Computed values

formula, theory, remark, result
Ga-doped Ge with a doping level of 10^20.5 cm⁻³ and a growth temperature of 900 °C, VASP (PBEsol with hybrid band edges), -, decimal logarithm of the hole number density per cubic centimetre 20.50
"ZnTe grown in a hydrogen ambient (10^0 bar, 930 °C, anion share 0.75) with P at a doping level of 10^17.25 cm⁻³ and given a post-growth anneal at 400 °C", VASP (PBEsol with hybrid band edges), -, decimal logarithm of the hole number density per cubic centimetre 17.54; acceptor depth 0.0447 eV; log10(compensating charge concentration [cm^-3]) 13.73; dopant supersaturation -0.618 eV
10^20.67 cm⁻³ Nb-doped MoS₂ from growth at 1100 °C and anion share 0.95, our DFT code (r2SCAN), -, decimal logarithm of the hole number density per cubic centimetre 20.67; dopant supersaturation -0.105 eV
"WSe₂ grown in a hydrogen ambient (10^−3.5 bar, 900 °C, anion share 0.3) with Nb at a doping level of 10^19.6 cm⁻³ and given a post-growth anneal at 425 °C", VASP (PBEsol), -, decimal logarithm of the hole number density per cubic centimetre 19.60; log10 concentration at the solubility limit (at./cm³) 21.12; dopant supersaturation -0.802 eV
"GaSe grown in a hydrogen ambient (10^−2 bar, 900 °C, anion share 1) with Be at a doping level of 10^18.6 cm⁻³ and given a post-growth anneal at 575 °C", VASP (PBEsol with hybrid band edges), -, decimal logarithm of the hole number density per cubic centimetre 13.64; acceptor depth 0.297 eV; log10 concentration at the solubility limit (at./cm³) 17.92; dopant supersaturation 0.249 eV
10^20.53 cm⁻³ Zn-doped GaSb from growth at 700 °C and anion share 0.5, our DFT code (r2SCAN), -, decimal logarithm of the hole number density per cubic centimetre 20.53
10^16 cm⁻³ Zn-doped CuI from growth at 350 °C and anion share 0.7, VASP (PBEsol with hybrid band edges), -, decimal logarithm of the hole number density per cubic centimetre 19.07
"CuGaO₂ grown at 1100 °C (anion share 0.4, Cu share 1) with Mg at a doping level of 10^20.4 cm⁻³", our DFT code (r2SCAN), -, decimal logarithm of the hole number density per cubic centimetre 20.00; dopant supersaturation -0.686 eV
10^19.3 cm⁻³ Be-doped GaAs from growth at 480 °C and anion share 0.7, our DFT code (r2SCAN), -, decimal logarithm of the hole number density per cubic centimetre 19.30; acceptor depth 0.0202 eV; dopant supersaturation -0.280 eV
"crystal of WS₂ grown under hydrogen at 10^0 bar, anion share 0.75 and a temperature of 1100 °C, with tantalum doping of 10^20.62 per cm³", HSE06 defect energies with mass action, "hydrogen from H2 or its compound with the anion, whichever gives it the lower chemical potential", decimal logarithm of the hole number density per cubic centimetre 20.62; dopant supersaturation -0.0962 eV
"GaSb, doped with 10^19.5 cm⁻³ Be, grown at 700 °C with anion share 0.4", VASP (PBEsol with hybrid band edges), -, decimal logarithm of the hole number density per cubic centimetre 19.50; log10(compensating charge concentration [cm^-3]) 16.32; dopant supersaturation -0.159 eV
Al-doped Ge with a doping level of 10^19.95 cm⁻³ and a growth temperature of 1100 °C, VASP (PBEsol), -, decimal logarithm of the hole number density per cubic centimetre 19.95; acceptor depth 0.00692 eV; dopant supersaturation -0.727 eV
"GaAs with 40% GaP, doped with 10^17.9 cm⁻³ Be, grown at 600 °C with anion share 0.7", our DFT code (r2SCAN), -, decimal logarithm of the hole number density per cubic centimetre 17.83; acceptor depth 0.0278 eV; dopant supersaturation -0.676 eV
10^18 cm⁻³ As-doped MgTe from growth at 600 °C and anion share 0.1, VASP (PBEsol with hybrid band edges), -, decimal logarithm of the hole number density per cubic centimetre 5.282; log10(compensating charge concentration [cm^-3]) 18; dopant supersaturation 0.404 eV
"4H-SiC, doped with 10^20.7 cm⁻³ Al, grown at 1800 °C with anion share 1", VASP (PBEsol with hybrid band edges), -, decimal logarithm of the hole number density per cubic centimetre 17.97; acceptor depth 0.354 eV; dopant supersaturation 0.573 eV
10^18 cm⁻³ Li-doped ZnTe from growth at 1000 °C and anion share 0, VASP (PBEsol with hybrid band edges), -, decimal logarithm of the hole number density per cubic centimetre 17.11; acceptor depth 0.0447 eV; log10 concentration at the solubility limit (at./cm³) 21.08; dopant supersaturation -0.646 eV